Computed values

La4LuS4Cl (space group R-3m, rhombohedral), treated as non-magnetic by r²SCAN => bulk modulus 79 GPa
EuCr2O4 (europium chromium oxide) (space group P2/c, monoclinic) by r2SCAN+U => formation energy -2.62 eV per atom
CaY2Te4 (calcium yttrium telluride) (space group R-3m, rhombohedral) by r2SCAN+rVV10 => volume 34.2 Å³ per atom
MnVO4 (manganese vanadium oxide) (space group C2/m, monoclinic) by r2SCAN+U => density 3.95 g/cm³, energy above competing phases 18 meV/atom
GaAlO3 (gallium aluminum oxide) (space group R3c, rhombohedral) by AFQMC on the volume (against r2SCAN) => correction by AFQMC to the volume 0.8 %
HoHg2 intermetallic (space group P6/mmm, hexagonal) by GGA-PBE => formation energy -0.40 eV per atom
Co5Be4Si (cobalt beryllium silicide) (space group P4/m, tetragonal) by r²SCAN => computed band gap 0.00 eV
TlAuS (space group Pmma) by r2SCAN+rVV10 => density 9.29 g/cm³, cohesive energy 3.37 eV/atom
CsBF4 (space group Pnma, orthorhombic) by r²SCAN => density 3.43 g/cm³, energy above competing phases -233 meV/atom, cohesive energy 4.95 eV/atom [experimental value: density = 3.305 g/cm³ (barite type)]
CsSnSb (cesium tin antimonide) (space group P63mc, hexagonal) by HSEsol => net magnetic moment 0.00 μB per atom
Cr5CoB4 (space group P4/m), no spin by GGA-PBE => formation energy -0.42 eV per atom
CoTiI5 (cobalt titanium iodide) (space group Cmme, orthorhombic) by r2SCAN+U+rVV10 => net magnetic moment 0.00 μB per atom
YNbCo4Sn2 intermetallic (space group P4/mmm, tetragonal) by r²SCAN => net magnetic moment 0.50 μB per atom
LiCa2FeN2 (lithium calcium iron nitride) (space group P42/mnm, tetragonal) by r²SCAN => density 3.01 g/cm³, energy above competing phases 1 meV/atom, cohesive energy 4.09 eV/atom
Cs6AuSbPo (space group Imm2, orthorhombic) by r2SCAN+rVV10 => volume 57.3 Å³ per atom
CoVO(PO4) (space group C2/c, monoclinic) by r2SCAN+rVV10 => largest atomic moment 2.55 μB, magnetisation 0.13 T, lead of parallel spins over the best other order -28 meV per magnetic atom
Cu3Mn2O3F3 (space group P1) by r²SCAN => net magnetic moment 0.00 μB per atom
BaNiCo3O8 (barium nickel cobalt oxide) (space group R-3m, rhombohedral) by r2SCAN+U => density 4.71 g/cm³, energy above competing phases 48 meV/atom
InPBr (space group P-3m1, trigonal) by r2SCAN+rVV10 => volume 29.9 Å³ per atom
LiScRhBi intermetallic (space group F-43m, cubic) by r²SCAN => volume 17.5 Å³ per atom
CaNiSbH (space group Pnma, orthorhombic) by r²SCAN => volume 16.0 Å³ per atom
KRa2IO6 (space group C2/m, monoclinic) by r²SCAN => net magnetic moment 0.00 μB per atom
HSi2O3Cl (space group P3, trigonal) by r2SCAN+rVV10 => computed band gap 6.97 eV
Hf3Zr2N6 (space group C2/m) by r²SCAN => density 9.62 g/cm³, energy above competing phases 34 meV/atom, cohesive energy 7.25 eV/atom, states at Fermi level 0.23 per eV per atom
Zr2Ir intermetallic (space group I4/mcm, tetragonal) by r²SCAN => density 10.19 g/cm³, energy above competing phases 33 meV/atom, cohesive energy 6.90 eV/atom, states at Fermi level 0.97 per eV per atom
Na4Ni3MnO8 (sodium nickel manganese oxide) (space group R-3m, rhombohedral) by PBE+U => net magnetic moment 0.44 μB per atom
Sr2Rh3 intermetallic (space group Cmce, orthorhombic) by GGA-PBEsol => net magnetic moment 0.00 μB per atom
NdTeI (space group R-3m, rhombohedral) by GGA-PBE (remark: 4f moments left out) => net magnetic moment 0.00 μB per atom
LaSbO4 (space group C2/c, monoclinic) by r²SCAN => density 6.43 g/cm³, energy above competing phases 43 meV/atom, cohesive energy 5.51 eV/atom
CsLuMnS3 (cesium lutetium manganese sulfide) (space group Cmcm, orthorhombic) by r²SCAN => volume 27.0 Å³ per atom
Mn2RhIr intermetallic (space group I4/mmm, tetragonal) by r²SCAN => formation energy -0.44 eV per atom
RbTaS3 (rubidium tantalum sulfide) (space group P63mc, hexagonal) by r²SCAN => formation energy -1.31 eV per atom